{"compound": "cubic F6NNbO", "space_group": "I213", "method": "r2SCAN+rVV10", "magnetization M [μB/atom]": 0.00}
{"compound": "tetragonal copper metaborate (CuB2O4)", "space_group": "P42/mnm", "method": "r2SCAN+U", "magnetization M [μB/atom]": 0.00}
{"compound": "cubic zirconium monoxide (ZrO)", "space_group": "Pm-3m", "method": "r2SCAN", "magnetization M [μB/atom]": 0.00}
{"compound": "cubic HfMg4N4", "space_group": "P-43m", "method": "r2SCAN", "magnetization M [μB/atom]": 0.00}
{"compound": "rhombohedral Al3Mg3N5", "space_group": "R3m", "method": "r2SCAN", "magnetization M [μB/atom]": 0.00}
{"compound": "VMoTe2Cl2", "space_group": "P3m1", "method": "r2SCAN+rVV10", "magnetization M [μB/atom]": 0.00}
{"compound": "Ag3Be2AuSi2Se8", "space_group": "P-4", "method": "r2SCAN", "magnetization M [μB/atom]": 0.00}
{"compound": "rhombohedral HgO2Sc", "space_group": "R-3m", "method": "PBEsol", "magnetization M [μB/atom]": 0.00}
{"compound": "InGeAsSe", "space_group": "R3m", "method": "r2SCAN+rVV10", "magnetization M [μB/atom]": 0.00}
{"compound": "monoclinic Al9C10Mg5Y", "space_group": "Cm", "method": "r2SCANh", "magnetization M [μB/atom]": 0.00}
{"compound": "cubic O7W2Zr2", "space_group": "Fd-3m", "method": "r2SCAN+U", "magnetization M [μB/atom]": 0.00}
{"compound": "LaGaN2", "space_group": "I-42d", "method": "r2SCAN", "magnetization M [μB/atom]": 0.00}
{"compound": "P4Se5", "space_group": "Pna21", "method": "HSE06+D3", "magnetization M [μB/atom]": 0.00}
{"compound": "Ni2SbAs", "space_group": "Pmmn", "method": "r2SCAN", "magnetization M [μB/atom]": 0.00}
{"compound": "V2Be3Si", "space_group": "R-3m", "method": "r2SCAN", "magnetization M [μB/atom]": 0.00}
{"compound": "inverse spinel magnesium indium sulfide", "space_group": "Imma", "method": "r2SCAN+rVV10", "magnetization M [μB/atom]": 0.00}
{"compound": "KVMoO6", "space_group": "R3m", "method": "r2SCAN+rVV10", "magnetization M [μB/atom]": 0.00}
{"compound": "hexagonal ordered GeAs0.5P0.5", "space_group": "P63mc", "method": "r2SCAN+rVV10", "magnetization M [μB/atom]": 0.00}
{"compound": "orthorhombic CuGaHg2MgTe5", "space_group": "C2221", "method": "r2SCAN+rVV10", "magnetization M [μB/atom]": 0.00}
{"compound": "Ti7NbN8", "space_group": "P63/mmc", "method": "r2SCAN", "magnetization M [μB/atom]": 0.00}
{"compound": "monoclinic O11V2W2", "space_group": "C2/m", "method": "r2SCAN+U", "magnetization M [μB/atom]": 0.00}
{"compound": "Cs4TeI2", "space_group": "Cmmm", "method": "r2SCAN+rVV10", "magnetization M [μB/atom]": 0.00}
{"compound": "monoclinic Cu2In4Se7", "space_group": "C2", "method": "r2SCAN+rVV10", "magnetization M [μB/atom]": 0.00}
{"compound": "rhombohedral cesium magnesium fluoride (CsMgF3)", "space_group": "R-3m", "method": "HSE06", "magnetization M [μB/atom]": 0.00}
{"compound": "hexagonal Al4C5Hf4", "space_group": "P-6m2", "method": "r2SCAN", "magnetization M [μB/atom]": 0.00}
{"compound": "monoclinic CrLa2O6", "space_group": "C2/c", "method": "r2SCAN+U", "magnetization M [μB/atom]": 0.00}
{"compound": "rhombohedral C5LiNb6O2", "space_group": "R-3m", "method": "r2SCAN", "magnetization M [μB/atom]": 0.00}
{"compound": "Cs5Ta2Nb3O10F10", "space_group": "Pc", "method": "r2SCAN", "magnetization M [μB/atom]": 0.00}
{"compound": "orthorhombic B4MoSc", "space_group": "Pbam", "method": "r2SCAN", "magnetization M [μB/atom]": 0.00}
{"compound": "trigonal CdPb2S3", "space_group": "P-3m1", "method": "r2SCAN", "magnetization M [μB/atom]": 0.00}
{"compound": "monoclinic KP3Si2", "space_group": "C2/c", "method": "r2SCAN", "magnetization M [μB/atom]": 0.00}
{"compound": "rhombohedral Ca2N5Ti3", "space_group": "R-3m", "method": "r2SCAN", "magnetization M [μB/atom]": 0.00}